First-principles data

r2SCAN gives LiAl7 in P4/mmm, No. 123 a formation energy of -0.03 eV per atom.

r2SCAN predicts that RhVO4 in Cmcm, No. 63 has a formation energy of -1.87 eV per atom.

r2SCAN gives TaNb2Sn in Ama2, No. 40 a formation energy of -0.18 eV per atom.

r2SCAN gives CuScOSe in P4/nmm, No. 129 a formation energy of -2.02 eV per atom.

r2SCAN+rVV10 gives ordered Mg0.25Zn0.75S in I-42m, No. 121 a formation energy of -1.13 eV per atom.

r2SCAN gives CaTh3C6 in R3c a formation energy of -0.27 eV per atom.

PBEsol predicts that Cu3Ga in I4/mmm, No. 139 has a formation energy of -0.12 eV per atom.

r2SCAN+rVV10 predicts that Na2Sr2N in P-3m1 has a formation energy of -0.42 eV per atom.

r2SCAN+U gives VF2 in Pnma, No. 62 a formation energy of -2.97 eV per atom.

r2SCAN+rVV10 predicts that MoNO2F5 in P1, No. 1 has a formation energy of -1.96 eV per atom.

r2SCAN gives SrHg3Ti4O12 in C2/m, No. 12 a formation energy of -2.41 eV per atom.

r2SCAN+rVV10 predicts that LiMgTiWO6 in R3, No. 146 has a formation energy of -2.75 eV per atom.

r2SCAN gives ScAlCTe in P41, No. 76 a formation energy of -0.51 eV per atom.

r2SCAN predicts that Li3CuS8 in P21212, No. 18 has a formation energy of -0.55 eV per atom.

r2SCAN predicts that Hf2Ti3NbN6 in C2/m, No. 12 has a formation energy of -1.78 eV per atom.

r2SCANh gives Zn10Si9P16Te4 in I-4, No. 82 a formation energy of -0.38 eV per atom.

r2SCAN predicts that Lu3TaO7 in C2221, No. 20 has a formation energy of -3.66 eV per atom.

r2SCANh gives HgTi2O5 in P-1 a formation energy of -2.56 eV per atom.

r2SCAN+rVV10 gives SnF3 in P42/mcm, No. 132 a formation energy of -2.63 eV per atom.

r2SCAN predicts that LaTiN2 in P4/nmm, No. 129 has a formation energy of -1.68 eV per atom.

r2SCAN predicts that Ba12PdAu6 in R-3, No. 148 has a formation energy of -0.57 eV per atom.

r2SCAN predicts that Na4WO5 in P-1, No. 2 has a formation energy of -2.20 eV per atom.

r2SCAN predicts that TlAgS in Pbca, No. 61 has a formation energy of -0.27 eV per atom. In experiments on TlAgS (phase not stated), the formation enthalpy is -73.3 kJ/mol (298 K, EMF).

HSE06 predicts that Ge2B2O7 in C2/m, No. 12 has a formation energy of -1.90 eV per atom.

r2SCAN+U predicts that Bi2FeScO6 in Pc, No. 7 has a formation energy of -2.07 eV per atom.

r2SCAN+rVV10 gives Te5Se in I4/mmm, No. 139 a formation energy of 0.10 eV per atom.

r2SCAN+U gives BiAlMoO6 in Pna21, No. 33 a formation energy of -2.20 eV per atom.

r2SCAN+rVV10 predicts that Li5RhIr4 in P-6m2, No. 187 has a formation energy of -0.19 eV per atom.

r2SCAN+rVV10 gives CsRbGeCl6 in F-43m a formation energy of -1.72 eV per atom.

r2SCAN gives LiScGe in P-62m, No. 189 a formation energy of -0.74 eV per atom.

r2SCAN predicts that hexagonal ZrO has a formation energy of -2.90 eV per atom.

r2SCAN predicts that Hf3SiO8 in P-43m, No. 215 has a formation energy of -3.56 eV per atom.